Calculated properties

Crystal	Symmetry	System	Theory	E<sub>f</sub> [eV]
Si2BP	I-42d	neutral Si vacancy, Si-rich	DFT (r2SCAN)	3.83
antiperovskite Ti₃TlN	-	neutral N-site vacancy (V_N), N-rich limit	DFT (r2SCAN)	4.03